First-principles data

Calculations on a Zn atom (bonded to 4 O and 1 H; to 4 O without the defect; 1.89 Å from the defect) at an O vacancy holding one H (charge -1; as H on metal; the missing O was bonded to 2 Ga and 2 Zn; nearest metals Ga at 1.6 Å, Zn at 1.7 Å, Zn at 2.0 Å, Ga at 2.5 Å and Zn at 3.4 Å) in a-InGaZnO4 (cooling rate 3 K/ps) with HSE06 on r2SCAN geometries (remark: such values missed their lab check; a learned potential made the glass; it may ionize in a larger cell; metals trap two of the electrons, and in HSE06 such forms are almost never as stable as charge +1) yield a C_Q (e²qQ/h) of ⁶⁷Zn of -15.7 MHz.
Calculations on a Zn atom (bonded to 4 O at 1.91 to 2.08 Å) (the lower in coupling of 2 such) in amorphous oxide of Ga and Zn in the atomic ratio 1:5 (sample 4, generated by quenching, no defect introduced) with r2SCAN with semicore states (remark: such values missed their lab check; a learned potential made the glass) yield a C_Q (e²qQ/h) of ⁶⁷Zn of 25.0 MHz.
With r2SCAN with semicore states, we obtain for a Zn atom (bonded to 4 O at 1.96 to 1.99 Å) in amorphous oxide with a metal composition of In:Ga:Zn = 1:3:6 (sample 7, generated by quenching, no defect introduced) (remark: such values missed their lab check; a learned potential made the glass) a C_Q (e²qQ/h) of ⁶⁷Zn of -12.7 MHz.
Calculations on a Zn atom (bonded to 5 O; to 6 O without the defect; 3.69 Å from the defect) at an O vacancy holding two H (charge +2; as one H on metal and a hydroxyl; the missing O was bonded to 2 Ga and 1 Zn; nearest metals Ga at 1.7 Å, Ga at 1.9 Å, Zn at 2.3 Å, Zn at 2.7 Å and Ga at 3.4 Å) in amorphous oxide of Ga and Zn in the atomic ratio 1:1 with LAK on r2SCAN geometries (remark: such values missed their lab check; a learned potential made the glass) yield a C_Q (e²qQ/h) of ⁶⁷Zn of 17.6 MHz.
Calculations on a Zn atom (bonded to 5 O; to 4 O without the defect; 3.13 Å from the defect) at an O vacancy (charge 0; the missing O was bonded to 2 In and 2 Zn; nearest metals In at 1.4 Å, Zn at 1.7 Å, In at 2.6 Å, Zn at 2.7 Å and Zn at 3.0 Å) in amorphous In-Zn oxide (In:Zn = 1:1) with HSE06 on r2SCAN geometries (remark: such values missed their lab check; a learned potential made the glass; it may ionize in a larger cell) yield a C_Q (e²qQ/h) of ⁶⁷Zn of -21.6 MHz.
Calculations on a Zn atom (bonded to 4 O; 3.97 Å from the defect) at an O vacancy holding one H (charge -1; as H on metal; the missing O was bonded to 4 Zn; nearest metals Zn at 1.7 Å, Zn at 1.8 Å, Zn at 1.9 Å, Zn at 2.1 Å and Zn at 3.2 Å) in amorphous In-Zn oxide (In:Zn = 1:5) with HSE06 on r2SCAN geometries (remark: such values missed their lab check; a learned potential made the glass; it may ionize in a larger cell; metals trap two of the electrons, and in HSE06 such forms are almost never as stable as charge +1) yield a C_Q (e²qQ/h) of ⁶⁷Zn of 21.3 MHz.
Calculations on a Zn atom (bonded to 4 O; to 5 O without the defect; 2.27 Å from the defect) at an O vacancy holding one H (charge +1; as H on metal; the missing O was bonded to 2 Ga and 2 Zn; nearest metals Zn at 1.7 Å, Ga at 1.9 Å, Ga at 2.3 Å, Zn at 2.4 Å and Ga at 3.4 Å) in amorphous oxide with a metal composition of In:Ga:Zn = 1:3:2 with r2SCAN (remark: such values missed their lab check; a learned potential made the glass) yield a C_Q (e²qQ/h) of ⁶⁷Zn of -15.5 MHz and an asymmetry ηQ of the quadrupole coupling tensor of 0.77.
Calculations on a Zn atom (bonded to 4 O; 3.76 Å from the defect) at an O vacancy (charge 0; the missing O was bonded to 2 Ga and 2 Zn; nearest metals Zn at 2.1 Å, Ga at 2.2 Å, Ga at 2.2 Å, Zn at 2.3 Å and Ga at 3.5 Å) in amorphous oxide of Ga and Zn in the atomic ratio 2:1 with LAK on r2SCAN geometries (remark: such values missed their lab check; a learned potential made the glass) yield a C_Q (e²qQ/h) of ⁶⁷Zn of -23.5 MHz.
Calculations on a Zn atom (bonded to 3 O; to 4 O without the defect; 2.57 Å from the defect) at an O vacancy (charge +2; the missing O was bonded to 1 Ga and 3 Zn; nearest metals Zn at 2.2 Å, Ga at 2.2 Å, Zn at 2.2 Å, Zn at 2.6 Å and Ga at 3.2 Å) in amorphous oxide with a metal composition of In:Ga:Zn = 2:1:3 with r2SCAN (remark: such values missed their lab check; a learned potential made the glass; includes a lasting rearrangement of the glass) yield a C_Q (e²qQ/h) of ⁶⁷Zn of 54.8 MHz and an asymmetry ηQ of the quadrupole coupling tensor of 0.47.
With r2SCAN with semicore states, we obtain for a Zn atom (bonded to 5 O at 2.00 to 2.17 Å) in amorphous oxide with a metal composition of In:Ga:Zn = 5:1:6 (sample 5, generated by quenching, no defect introduced) (remark: such values missed their lab check; a learned potential made the glass; the sign means little, as η is near 1) a C_Q (e²qQ/h) of ⁶⁷Zn of 22.0 MHz.
Calculations on a Zn atom (bonded to 4 O; 3.68 Å from the defect) at interstitial H (charge +1; as a hydroxyl; nearest metals Ga at 2.5 Å, In at 2.6 Å, In at 2.7 Å, Ga at 2.9 Å and Zn at 3.0 Å) in amorphous oxide with a metal composition of In:Ga:Zn = 1:1:2 with LAK on r2SCAN geometries (remark: such values missed their lab check; a learned potential made the glass) yield a C_Q (e²qQ/h) of ⁶⁷Zn of -28.4 MHz.
Calculations on a Zn atom (neighbours O at 1.97, 2.02, 2.13 and 2.24 Å; H at 1.64 Å; nearest metal Zn at 2.57 Å; 1.64 Å from the defect) at interstitial H (charge -1; as H on metal; nearest metals Zn at 1.6 Å, Zn at 1.7 Å, Zn at 2.3 Å, Zn at 2.5 Å and Ga at 2.9 Å) in amorphous oxide of Ga and Zn in the atomic ratio 1:2 with r2SCAN (remark: such values missed their lab check; a learned potential made the glass; usually not the lowest form at this charge) yield a C_Q (e²qQ/h) of ⁶⁷Zn of -14.1 MHz and an asymmetry ηQ of the quadrupole coupling tensor of 0.43.
Calculations on a Zn atom (bonded to 4 O at 1.94 to 2.09 Å) in amorphous oxide with a metal composition of In:Ga:Zn = 1:2:1 (sample 5, generated by quenching, no defect introduced) with r2SCAN with semicore states (remark: such values missed their lab check; a learned potential made the glass) yield a C_Q (e²qQ/h) of ⁶⁷Zn of -19.1 MHz.
With r2SCAN, we obtain for a Zn atom (bonded to 4 O; 3.15 Å from the defect) at an O vacancy holding one H (charge -1; as H on metal; the missing O was bonded to 2 Ga and 2 Zn; nearest metals Zn at 1.3 Å, Ga at 1.9 Å, Ga at 2.4 Å, Zn at 2.5 Å and Zn at 2.9 Å) in amorphous oxide with a metal composition of In:Ga:Zn = 1:1:4 (remark: such values missed their lab check; a learned potential made the glass; metals trap two of the electrons, and in HSE06 such forms are almost never as stable as charge +1) a C_Q (e²qQ/h) of ⁶⁷Zn of 11.6 MHz and an asymmetry ηQ of the quadrupole coupling tensor of 0.72.
Calculations on a Zn atom (bonded to 4 O at 1.89 to 2.09 Å) in amorphous oxide with a metal composition of In:Ga:Zn = 3:1:1 (sample 7, generated by quenching, no defect introduced) with r2SCAN with semicore states (remark: such values missed their lab check; a learned potential made the glass) yield a C_Q (e²qQ/h) of ⁶⁷Zn of 27.4 MHz.
With LAK on r2SCAN geometries, we obtain for a Zn atom (bonded to 4 O; 2.46 Å from the defect) at interstitial H (charge +1; as a hydroxyl; nearest metals Zn at 2.5 Å, Zn at 2.5 Å, In at 2.7 Å, In at 2.7 Å and In at 2.8 Å) in amorphous In-Zn oxide (In:Zn = 5:1) (remark: such values missed their lab check; a learned potential made the glass) a C_Q (e²qQ/h) of ⁶⁷Zn of 24.2 MHz.